Q: What does MACE-MPA-0 (machine-learned potential) give for Ga4AlSb5 (Imm2) (+2.25% shear strain between [001] and [010]) (remark: without LO-TO splitting)?
A: The highest optical phonon frequency at Γ is 286 cm-1.

Task: estimate the DFT (PBEsol) result for Na2Li2SnO4 (C2/m) (remark: without LO-TO splitting).
Answer: highest optical phonon frequency at Γ 586 cm-1

Q: What does DFT (r2SCAN) give for GaAu$_{2}$BaGe (I$\bar{4}$m2) (-2.25% (110) biaxial strain, out-of-plane dimension fixed) (remark: without LO-TO splitting)?
A: The highest optical phonon frequency at Γ is 183 cm-1.

Task: estimate the AM05 result for GeBiO2I (I4mm) (remark: without LO-TO splitting).
Answer: highest optical phonon frequency at Γ 410 cm-1

Q: What does hybrid DFT (HSE06) give for Ti2ZrVGe2 (P-4m2) (-1.5% biaxial strain in the (001) plane, other dimensions held) (remark: without LO-TO splitting)?
A: The highest optical phonon frequency at Γ is 360 cm-1.

Q: What does DFT (r2SCAN) give for SrBiSe3 (C2/m) (remark: without LO-TO splitting)?
A: The highest optical phonon frequency at Γ is 225 cm-1.

Q: What does DFT (r2SCAN) give for ScMg$_{4}$Sr (F$\bar{4}$3m) (remark: without LO-TO splitting)?
A: The highest optical phonon frequency at Γ is 322 cm-1.

Q: What does DFT (r2SCAN) give for rhombohedral LaAlO3 (R-3c) (-1.2% uniaxial strain along [1-100]) (remark: without LO-TO splitting)?
A: The highest optical phonon frequency at Γ is 772 cm-1.

Q: What does MACE-MPA-0+D3(BJ) (machine-learned potential) give for GeF$_{4}$ (I$\bar{4}$3m) (under 1 GPa pressure) (remark: without LO-TO splitting)?
A: The highest optical phonon frequency at Γ is 686 cm-1.

Task: estimate the SevenNet-l3i5 (machine-learned potential) result for Ag$_{6}$TeSe$_{6}$ (R$\bar{3}$m) (remark: without LO-TO splitting).
Answer: highest optical phonon frequency at Γ 182 cm-1

Task: estimate the HSE12s result for Sn$_{2}$Cu$_{2}$Co (P$\bar{6}$m2) (remark: without LO-TO splitting).
Answer: highest optical phonon frequency at Γ 260 cm-1

Q: What does DFT (r2SCAN) give for FeInB$_{2}$O$_{6}$ (R$\bar{3}$) (+2% axial strain along [11$\bar{2}$0] at fixed cross-section) (remark: not the ground state; without LO-TO splitting)?
A: The highest optical phonon frequency at Γ is 1211 cm-1.

Q: What does DFT (PBEsol) give for Zn$_{2}$BeHgS$_{2}$Se$_{2}$ (P2) (+4.5% [001]/[010] shear strain) (remark: without LO-TO splitting)?
A: The highest optical phonon frequency at Γ is 485 cm-1.

Task: estimate the PET-OMat-S (machine-learned potential) result for Sc3YAl8 (P3m1) (remark: without LO-TO splitting).
Answer: highest optical phonon frequency at Γ 431 cm-1

Q: What does SevenNet-l3i5 (machine-learned potential) give for Cu$_{3}$As (Pm$\bar{3}$m) (remark: without LO-TO splitting)?
A: The highest optical phonon frequency at Γ is 347 cm-1.

Task: estimate the DFT (r2SCAN) result for Ir$_{2}$Ti (Cmmm) (remark: without LO-TO splitting).
Answer: highest optical phonon frequency at Γ 311 cm-1